Simulation summary

Task: estimate the scalar-relativistic CCSD(T) result for an isolated pair of neutral Ti and La atoms (lowest electronic state found, relative to the separate atoms) (remark: not checked against measurements).
Answer: E_int at R = 0.4 Å 3741.7 eV, E_int at R = 0.45 Å 2715.2 eV, E_int at R = 0.5 Å 1969.5 eV, E_int at R = 0.6 Å 1068.2 eV, E_int at R = 0.7 Å 626.9 eV and E_int at R = 0.8 Å 394.6 eV

Q: What does scalar-relativistic Hartree-Fock give for a single gas-phase pair of neutral As and Se atoms (lowest state found, referenced to the free atoms) (remark: not checked against measurements)?
A: The E_int at R = 0.6 Å is 1018.7 eV, the E_int at R = 0.7 Å is 571.6 eV, the E_int at R = 0.8 Å is 328.8 eV, the E_int at R = 0.9 Å is 200.2 eV, the E_int at R = 1 Å is 127.5 eV and the E_int at R = 1.1 Å is 83.29 eV.

Q: What does scalar-relativistic MP2 give for a single gas-phase pair of neutral He and Cs atoms (lowest state found, referenced to the free atoms) (remark: not checked against measurements)?
A: The E_int at R = 2.6 Å is 0.253 eV, the E_int at R = 2.8 Å is 0.168 eV, the E_int at R = 3 Å is 0.121 eV, the E_int at R = 3.25 Å is 0.087 eV and the E_int at R = 3.5 Å is 0.064 eV.

Task: estimate the scalar-relativistic MP2 result for a single gas-phase pair of neutral Ti and Tc atoms (lowest state found, referenced to the free atoms) (remark: not checked against measurements; less sure, as one determinant describes the pair poorly).
Answer: E_int at R = 0.3 Å 6531.1 eV and E_int at R = 0.7 Å 524.3 eV

Task: estimate the scalar-relativistic Hartree-Fock result for a single gas-phase pair of neutral Ne and Tl atoms (lowest state found, referenced to the free atoms) (remark: not checked against measurements; lacks spin-orbit coupling, which matters here).
Answer: E_int at R = 0.9 Å 163.9 eV, E_int at R = 1 Å 106.7 eV, E_int at R = 1.1 Å 69.87 eV, E_int at R = 1.2 Å 45.66 eV, E_int at R = 1.3 Å 29.66 eV and E_int at R = 1.4 Å 19.44 eV

Task: estimate the scalar-relativistic LDA result for a single gas-phase pair of neutral He and Tc atoms (lowest state found, referenced to the free atoms) (remark: not checked against measurements).
Answer: E_int at R = 0.3 Å 774.1 eV, E_int at R = 0.35 Å 547.4 eV, E_int at R = 0.4 Å 391.8 eV, E_int at R = 0.45 Å 283.6 eV, E_int at R = 0.5 Å 207.9 eV and E_int at R = 0.6 Å 116.3 eV

Q: What does scalar-relativistic Hartree-Fock give for an isolated pair of neutral Rb and Hf atoms (lowest electronic state found, relative to the separate atoms) (remark: not checked against measurements; lacks spin-orbit coupling, which matters here)?
A: The E_int at R = 3 Å is 0.599 eV.

Q: What does scalar-relativistic CCSD(T) give for an isolated pair of neutral Na and P atoms (lowest electronic state found, relative to the separate atoms) (remark: not checked against measurements)?
A: The E_int at R = 0.1 Å is 12198.2 eV, the E_int at R = 0.125 Å is 8566.4 eV, the E_int at R = 0.15 Å is 6324.4 eV, the E_int at R = 0.2 Å is 3743.2 eV, the E_int at R = 0.25 Å is 2358.9 eV and the E_int at R = 0.3 Å is 1564.7 eV.

Task: estimate the scalar-relativistic r²SCAN result for a single gas-phase pair of neutral H and Rb atoms (lowest state found, referenced to the free atoms) (remark: not checked against measurements).
Answer: E_int at R = 0.25 Å 485.3 eV, E_int at R = 0.3 Å 329.4 eV, E_int at R = 0.35 Å 236.6 eV, E_int at R = 0.4 Å 176.4 eV, E_int at R = 0.45 Å 134.4 eV and E_int at R = 0.5 Å 103.6 eV

Task: estimate the scalar-relativistic MP2 result for an isolated pair of neutral Mg and Lu atoms (lowest electronic state found, relative to the separate atoms) (remark: not checked against measurements).
Answer: E_int at R = 0.6 Å 668.5 eV, E_int at R = 0.7 Å 385.5 eV, E_int at R = 0.8 Å 237.8 eV, E_int at R = 0.9 Å 155.3 eV, E_int at R = 1 Å 104.6 eV and E_int at R = 1.1 Å 71.26 eV

Q: What does scalar-relativistic CCSD(T) give for a single gas-phase pair of neutral P and Cd atoms (lowest state found, referenced to the free atoms) (remark: not checked against measurements)?
A: The E_int at R = 0.7 Å is 476.3 eV, the E_int at R = 0.8 Å is 290.8 eV, the E_int at R = 0.9 Å is 176.9 eV, the E_int at R = 1 Å is 110.1 eV, the E_int at R = 1.1 Å is 70.34 eV and the E_int at R = 1.2 Å is 46.07 eV.

Q: What does scalar-relativistic LDA give for a single gas-phase pair of neutral O and Ag atoms (lowest state found, referenced to the free atoms) (remark: not checked against measurements)?
A: The E_int at R = 1.8 Å is -3.018 eV.

Q: What does scalar-relativistic r²SCAN give for a single gas-phase pair of neutral Na and Rh atoms (lowest state found, referenced to the free atoms) (remark: not checked against measurements)?
A: The E_int at R = 0.2 Å is 9176.8 eV, the E_int at R = 0.25 Å is 5639.5 eV, the E_int at R = 0.3 Å is 3677.7 eV, the E_int at R = 0.35 Å is 2533.3 eV, the E_int at R = 0.4 Å is 1820.2 eV and the E_int at R = 0.45 Å is 1327.3 eV.

Task: estimate the scalar-relativistic PBE0 result for a single gas-phase pair of neutral Sr and Sn atoms (lowest state found, referenced to the free atoms) (remark: not checked against measurements).
Answer: E_int at R = 2.2 Å 2.699 eV, E_int at R = 2.4 Å 0.865 eV, E_int at R = 2.6 Å -0.437 eV and E_int at R = 2.8 Å -1.092 eV

Q: What does scalar-relativistic CCSD(T) give for an isolated system of two neutral manganese atoms (lowest state found, referenced to the free atoms) (remark: not checked against measurements; less sure, as one determinant describes the pair poorly)?
A: The E_int at R = 1.8 Å is 3.625 eV, the E_int at R = 2 Å is 2.675 eV and the E_int at R = 2.4 Å is 1.209 eV.

Q: What does scalar-relativistic LDA give for a single gas-phase pair of neutral Mg and Hg atoms (lowest state found, referenced to the free atoms) (remark: not checked against measurements)?
A: The E_int at R = 2 Å is 2.376 eV, the E_int at R = 2.2 Å is 0.958 eV, the E_int at R = 2.4 Å is 0.265 eV, the E_int at R = 2.6 Å is -0.059 eV, the E_int at R = 2.8 Å is -0.195 eV and the E_int at R = 3 Å is -0.238 eV.

Q: What does scalar-relativistic CCSD(T) give for a single gas-phase pair of neutral Ar and Co atoms (lowest state found, referenced to the free atoms) (remark: not checked against measurements)?
A: The E_int at R = 2.8 Å is 0.317 eV.

Q: What does scalar-relativistic MP2 give for an isolated pair of neutral Y and Mo atoms (lowest electronic state found, relative to the separate atoms) (remark: not checked against measurements)?
A: The E_int at R = 0.3 Å is 9996.0 eV, the E_int at R = 0.45 Å is 3394.8 eV, the E_int at R = 0.5 Å is 2424.4 eV, the E_int at R = 0.6 Å is 1342.1 eV, the E_int at R = 0.7 Å is 806.0 eV and the E_int at R = 0.8 Å is 500.0 eV.

Task: estimate the scalar-relativistic CCSD(T) result for a single gas-phase pair of neutral He and O atoms (lowest state found, referenced to the free atoms) (remark: not checked against measurements).
Answer: E_int at R = 0.6 Å 17.56 eV, E_int at R = 0.7 Å 9.043 eV, E_int at R = 0.8 Å 5.287 eV, E_int at R = 0.9 Å 3.666 eV, E_int at R = 1 Å 2.975 eV and E_int at R = 1.1 Å 2.685 eV

Task: estimate the scalar-relativistic CCSD(T) result for a single gas-phase pair of neutral Sc and La atoms (lowest state found, referenced to the free atoms) (remark: not checked against measurements).
Answer: E_int at R = 0.9 Å 263.1 eV, E_int at R = 1 Å 175.0 eV, E_int at R = 1.1 Å 115.0 eV, E_int at R = 1.2 Å 77.58 eV, E_int at R = 1.6 Å 16.18 eV and E_int at R = 1.8 Å 6.404 eV

Task: estimate the scalar-relativistic r²SCAN result for a single gas-phase pair of neutral Mn and Hf atoms (lowest state found, referenced to the free atoms) (remark: not checked against measurements).
Answer: E_int at R = 0.7 Å 649.6 eV, E_int at R = 0.8 Å 359.7 eV and E_int at R = 0.9 Å 203.6 eV

Task: estimate the scalar-relativistic Hartree-Fock result for an isolated pair of neutral Li and Ba atoms (lowest electronic state found, relative to the separate atoms) (remark: not checked against measurements).
Answer: E_int at R = 1.4 Å 13.48 eV, E_int at R = 1.5 Å 9.821 eV, E_int at R = 1.6 Å 7.240 eV, E_int at R = 1.8 Å 4.169 eV, E_int at R = 2 Å 2.643 eV and E_int at R = 2.2 Å 1.836 eV

Task: estimate the scalar-relativistic r²SCAN result for an isolated system of two neutral silver atoms (lowest state found, referenced to the free atoms) (remark: not checked against measurements).
Answer: E_int at R = 0.8 Å 602.2 eV, E_int at R = 0.9 Å 373.8 eV, E_int at R = 1 Å 240.9 eV, E_int at R = 1.1 Å 157.1 eV, E_int at R = 1.2 Å 102.9 eV and E_int at R = 1.3 Å 67.20 eV

Q: What does scalar-relativistic PBE0 give for a single gas-phase pair of neutral Li and Te atoms (lowest state found, referenced to the free atoms) (remark: not checked against measurements)?
A: The E_int at R = 0.8 Å is 85.07 eV, the E_int at R = 0.9 Å is 54.37 eV, the E_int at R = 1 Å is 35.85 eV, the E_int at R = 1.1 Å is 24.27 eV, the E_int at R = 1.2 Å is 16.64 eV and the E_int at R = 1.3 Å is 11.31 eV.

Task: estimate the scalar-relativistic Hartree-Fock result for a single gas-phase pair of neutral P and Ca atoms (lowest state found, referenced to the free atoms) (remark: not checked against measurements).
Answer: E_int at R = 0.15 Å 10556.0 eV, E_int at R = 0.2 Å 6055.4 eV, E_int at R = 0.25 Å 3840.8 eV, E_int at R = 0.3 Å 2651.4 eV, E_int at R = 0.35 Å 1852.5 eV and E_int at R = 0.4 Å 1309.0 eV

Q: What does scalar-relativistic ωB97M-V give for a single gas-phase pair of neutral Ga and Te atoms (lowest state found, referenced to the free atoms) (remark: not checked against measurements)?
A: The E_int at R = 0.8 Å is 469.6 eV, the E_int at R = 0.9 Å is 285.8 eV, the E_int at R = 1 Å is 175.6 eV, the E_int at R = 1.1 Å is 110.1 eV, the E_int at R = 1.2 Å is 70.34 eV and the E_int at R = 1.3 Å is 45.37 eV.

Q: What does scalar-relativistic r²SCAN give for a single gas-phase pair of neutral Na and Zn atoms (lowest state found, referenced to the free atoms) (remark: not checked against measurements)?
A: The E_int at R = 1 Å is 53.71 eV, the E_int at R = 1.1 Å is 34.04 eV, the E_int at R = 1.2 Å is 22.35 eV, the E_int at R = 1.3 Å is 15.23 eV, the E_int at R = 1.4 Å is 10.73 eV and the E_int at R = 1.5 Å is 7.775 eV.

Task: estimate the scalar-relativistic PBE0 result for an isolated pair of neutral Ne and Ni atoms (lowest electronic state found, relative to the separate atoms) (remark: not checked against measurements).
Answer: E_int at R = 1.6 Å 2.211 eV, E_int at R = 1.8 Å 1.006 eV, E_int at R = 2 Å 0.489 eV, E_int at R = 2.2 Å 0.264 eV, E_int at R = 2.4 Å 0.145 eV and E_int at R = 2.6 Å 0.079 eV

Q: What does scalar-relativistic CCSD(T) give for a single gas-phase pair of neutral Rb and Cd atoms (lowest state found, referenced to the free atoms) (remark: not checked against measurements)?
A: The E_int at R = 0.9 Å is 335.6 eV, the E_int at R = 1 Å is 210.7 eV, the E_int at R = 1.1 Å is 136.7 eV, the E_int at R = 1.2 Å is 91.36 eV, the E_int at R = 1.3 Å is 62.40 eV and the E_int at R = 1.4 Å is 43.32 eV.

Q: What does scalar-relativistic r²SCAN give for a single gas-phase pair of neutral As and Ag atoms (lowest state found, referenced to the free atoms) (remark: not checked against measurements)?
A: The E_int at R = 0.8 Å is 449.1 eV, the E_int at R = 0.9 Å is 281.9 eV, the E_int at R = 1 Å is 174.7 eV, the E_int at R = 1.1 Å is 107.8 eV, the E_int at R = 1.2 Å is 66.83 eV and the E_int at R = 1.3 Å is 41.57 eV.

Task: estimate the scalar-relativistic r²SCAN result for a single gas-phase pair of neutral Cs and Hg atoms (lowest state found, referenced to the free atoms) (remark: not checked against measurements).
Answer: E_int at R = 0.9 Å 586.9 eV, E_int at R = 1 Å 372.3 eV, E_int at R = 1.1 Å 239.2 eV, E_int at R = 1.2 Å 156.4 eV, E_int at R = 1.3 Å 104.2 eV and E_int at R = 1.4 Å 70.65 eV

Q: What does scalar-relativistic r²SCAN give for a single gas-phase pair of neutral Be and Co atoms (lowest state found, referenced to the free atoms) (remark: not checked against measurements)?
A: The E_int at R = 0.1 Å is 7789.8 eV, the E_int at R = 0.125 Å is 5447.2 eV, the E_int at R = 0.15 Å is 3988.0 eV, the E_int at R = 0.2 Å is 2303.3 eV, the E_int at R = 0.25 Å is 1416.7 eV and the E_int at R = 0.3 Å is 917.7 eV.